First-principles data

Within HSE06 on r2SCAN geometries, an O atom (bonded to 1 Ga and 3 Zn; 2.73 Å from the defect) at an O vacancy holding one H (charge +1; as H on metal; the missing O was bonded to 1 Ga and 2 Zn; nearest metals Zn at 1.8 Å, Ga at 1.8 Å, Ga at 2.8 Å, Zn at 2.9 Å and Zn at 3.4 Å) in amorphous oxide with a metal composition of In:Ga:Zn = 1:3:6 (remark: such values missed their lab check; a learned potential made the glass; the sign means little, as η is near 1) is found to have a ¹⁷O quadrupole coupling C_Q (eQV_zz/h) of 2.28 MHz.
An O atom (bonded to 1 Ga and 2 Zn; 2.80 Å from the defect) at an O vacancy holding one H (charge +1; as H on metal; the missing O was bonded to 1 Ga and 3 Zn; nearest metals Ga at 1.9 Å, Zn at 2.1 Å, Zn at 2.7 Å, Ga at 2.8 Å and Zn at 3.1 Å) in non-crystalline Ga-Zn oxide of metal composition Ga:Zn = 1:1 was studied in r2SCAN (remark: such values missed their lab check; a learned potential made the glass), where its ¹⁷O quadrupole coupling C_Q (eQV_zz/h) equals 5.56 MHz and its asymmetry ηQ of the quadrupole coupling tensor equals 0.75.
Within LAK on r2SCAN geometries, an O atom (bonded to 1 In, 1 Ga and 2 Zn; to 1 Ga and 2 Zn without the defect; 2.61 Å from the defect) at two interstitial H from a split H2 (charge 0; as one H on metal and a hydroxyl; the metals nearest to either H are Zn at 1.7 Å, Zn at 1.8 Å, Zn at 2.2 Å, In at 2.6 Å and In at 2.8 Å) in amorphous oxide with a metal composition of In:Ga:Zn = 2:1:3 (remark: such values missed their lab check; a learned potential made the glass) is found to have a ¹⁷O quadrupole coupling C_Q (eQV_zz/h) of -1.88 MHz.
Within HSE06 on r2SCAN geometries, an O atom (bonded to 1 In and 2 Ga; 3.15 Å from the defect) at an O vacancy holding one H (charge -1; as H on metal; the missing O was bonded to 2 Ga; nearest metals Ga at 1.9 Å, Ga at 2.3 Å, Zn at 2.6 Å, Ga at 2.9 Å and Zn at 3.0 Å) in amorphous oxide with a metal composition of In:Ga:Zn = 1:4:1 (remark: such values missed their lab check; a learned potential made the glass; metals trap two of the electrons, and in HSE06 such forms are almost never as stable as charge +1) is found to have a ¹⁷O quadrupole coupling C_Q (eQV_zz/h) of 5.41 MHz.
Within LAK on r2SCAN geometries, an O atom (bonded to 3 In and 1 Ga; to 2 In and 1 Ga without the defect; 3.33 Å from the defect) at an O vacancy (charge 0; the missing O was bonded to 3 In and 1 Zn; nearest metals In at 1.7 Å, Zn at 1.8 Å, In at 2.1 Å, In at 2.6 Å and Zn at 3.5 Å) in amorphous oxide with a metal composition of In:Ga:Zn = 2:1:2 (remark: such values missed their lab check; a learned potential made the glass) is found to have a ¹⁷O quadrupole coupling C_Q (eQV_zz/h) of -2.07 MHz.
Within HSE06 on r2SCAN geometries, an O atom (of a hydroxyl; neighbours Zn at 1.92 Å (which has 4 O), Zn at 2.08 Å (5 O), Zn at 2.09 Å (4 O); H at 1.003 Å; 1.0 Å from the defect) at interstitial H (charge +1; as a hydroxyl; nearest metals Zn at 2.5 Å, Zn at 2.6 Å, Zn at 2.6 Å, Zn at 2.7 Å and Zn at 2.7 Å) in non-crystalline Ga-Zn oxide of metal composition Ga:Zn = 1:5 (remark: such values missed their lab check; a learned potential made the glass; includes a lasting rearrangement of the glass) is found to have a ¹⁷O quadrupole coupling C_Q (eQV_zz/h) of -4.33 MHz and an asymmetry ηQ of the quadrupole coupling tensor of 0.41.
An O atom (bonded to 1 In and 2 Ga; 2.97 Å from the defect) at an O vacancy holding one H (charge -1; as H on metal; the missing O was bonded to 1 In and 2 Ga; nearest metals In at 1.9 Å, Ga at 2.0 Å, Ga at 2.8 Å, Ga at 3.5 Å and Ga at 3.6 Å) in amorphous In-Ga oxide (In:Ga = 1:5) was studied in r2SCAN (remark: such values missed their lab check; a learned potential made the glass; it may ionize in a larger cell; metals trap two of the electrons, and in HSE06 such forms are almost never as stable as charge +1), where its ¹⁷O quadrupole coupling C_Q (eQV_zz/h) equals 4.59 MHz and its asymmetry ηQ of the quadrupole coupling tensor equals 0.89.
Within r2SCAN, an O atom (bonded to 2 In and 1 Ga; 3.00 Å from the defect) at interstitial H (charge -1; as H on metal; nearest metals Zn at 1.6 Å, In at 2.3 Å, In at 2.6 Å, Zn at 3.7 Å and Ga at 3.7 Å) in amorphous oxide with a metal composition of In:Ga:Zn = 3:1:1 (remark: such values missed their lab check; a learned potential made the glass; usually not the lowest form at this charge; includes a lasting rearrangement of the glass) is found to have a ¹⁷O quadrupole coupling C_Q (eQV_zz/h) of 4.48 MHz and an asymmetry ηQ of the quadrupole coupling tensor of 0.84.
An O atom (bonded to 3 Ga; 2.48 Å from the defect) at an O vacancy holding two H (charge 0; as two H on metals; the missing O was bonded to 1 In and 2 Ga; nearest metals In at 1.9 Å, Ga at 2.0 Å, Ga at 2.5 Å, Ga at 3.2 Å and Ga at 3.6 Å) in amorphous oxide with a metal composition of In:Ga:Zn = 2:3:1 was studied in r2SCAN (remark: such values missed their lab check; a learned potential made the glass; includes a lasting rearrangement of the glass), where its ¹⁷O quadrupole coupling C_Q (eQV_zz/h) equals 3.48 MHz and its asymmetry ηQ of the quadrupole coupling tensor equals 0.76.
An O atom (bonded to 2 In and 1 Ga; 3.49 Å from the defect) at an O vacancy holding one H (charge +1; as H on metal; the missing O was bonded to 1 In and 2 Ga; nearest metals Ga at 1.9 Å, In at 2.3 Å, Ga at 2.5 Å, Ga at 2.8 Å and Ga at 3.5 Å) in amorphous In-Ga oxide (In:Ga = 1:2) was studied in r2SCAN (remark: such values missed their lab check; a learned potential made the glass), where its ¹⁷O quadrupole coupling C_Q (eQV_zz/h) equals 4.84 MHz and its asymmetry ηQ of the quadrupole coupling tensor equals 0.36.
Within LAK on r2SCAN geometries, an O atom (bonded to 3 In and 1 Zn; 2.31 Å from the defect) at an O vacancy holding two H (charge 0; as two H on metals; the missing O was bonded to 4 In; nearest metals In at 1.9 Å, In at 2.1 Å, In at 2.4 Å, In at 2.6 Å and In at 3.4 Å) in non-crystalline In-Zn oxide of metal composition In:Zn = 2:1 (remark: such values missed their lab check; a learned potential made the glass) is found to have a ¹⁷O quadrupole coupling C_Q (eQV_zz/h) of 3.00 MHz.
Within HSE06 on r2SCAN geometries, an O atom (bonded to 3 In and 1 Zn; 2.87 Å from the defect) at an O vacancy holding one H (charge -1; as H on metal; the missing O was bonded to 2 In, 1 Ga and 1 Zn; nearest metals Zn at 2.0 Å, In at 2.2 Å, In at 2.3 Å, Ga at 2.5 Å and Ga at 3.3 Å) in amorphous oxide with a metal composition of In:Ga:Zn = 4:1:1 (remark: such values missed their lab check; a learned potential made the glass; it may ionize in a larger cell; metals trap two of the electrons, and in HSE06 such forms are almost never as stable as charge +1) is found to have a ¹⁷O quadrupole coupling C_Q (eQV_zz/h) of 4.04 MHz.
Within LAK on r2SCAN geometries, an O atom (bonded to 3 In and 1 Ga; 3.15 Å from the defect) at an O vacancy with one H 2.8 Å away (charge -1; as H on metal; the missing O was bonded to 2 In and 2 Ga; the metals nearest to the vacant site are In at 1.8 Å, Ga at 1.9 Å, In at 2.2 Å, Ga at 2.5 Å and Ga at 3.6 Å) in non-crystalline In-Ga oxide of metal composition In:Ga = 2:1 (remark: such values missed their lab check; a learned potential made the glass; metals trap two of the electrons, and in HSE06 such forms are almost never as stable as charge +1; includes a lasting rearrangement of the glass) is found to have a ¹⁷O quadrupole coupling C_Q (eQV_zz/h) of 1.94 MHz.
Within HSE06 on r2SCAN geometries, an O atom (bonded to 3 Ga; 2.48 Å from the defect) at an O vacancy holding one H (charge +1; as H on metal; the missing O was bonded to 1 In, 1 Ga and 1 Zn; nearest metals Ga at 1.8 Å, Zn at 2.3 Å, In at 2.6 Å, Ga at 3.2 Å and Zn at 3.3 Å) in amorphous oxide with a metal composition of In:Ga:Zn = 1:2:1 (remark: such values missed their lab check; a learned potential made the glass) is found to have a ¹⁷O quadrupole coupling C_Q (eQV_zz/h) of 5.88 MHz.
Within HSE06 on r2SCAN geometries, an O atom (bonded to 2 In and 2 Zn; 3.72 Å from the defect) at an O vacancy (charge +2; the missing O was bonded to 2 In and 2 Zn; nearest metals In at 2.1 Å, Zn at 2.4 Å, In at 2.6 Å, Zn at 2.8 Å and Zn at 2.8 Å) in amorphous oxide with a metal composition of In:Ga:Zn = 5:1:3 (remark: such values missed their lab check; a learned potential made the glass; includes a lasting rearrangement of the glass) is found to have a ¹⁷O quadrupole coupling C_Q (eQV_zz/h) of 1.21 MHz.
Within r2SCAN, an O atom (neighbours Zn at 1.91 Å (which has 4 O), Zn at 1.98 Å (4 O), Zn at 2.01 Å (4 O), Zn at 2.20 Å (4 O); 2.67 Å from the defect) at interstitial H (charge -1; as H on metal; nearest metals Zn at 1.6 Å, Zn at 2.4 Å, Zn at 2.4 Å, Zn at 2.7 Å and Zn at 3.2 Å) in non-crystalline In-Zn oxide of metal composition In:Zn = 1:3 (remark: such values missed their lab check; a learned potential made the glass; usually not the lowest form at this charge; includes a lasting rearrangement of the glass) is found to have a ¹⁷O quadrupole coupling C_Q (eQV_zz/h) of -2.00 MHz and an asymmetry ηQ of the quadrupole coupling tensor of 0.28.